Simulation summary

Within SevenNet-l3i5 (machine-learned potential), ilmenite-type cadmium titanate is found to have a total-energy difference E − E_Imma of -46.16 meV per atom.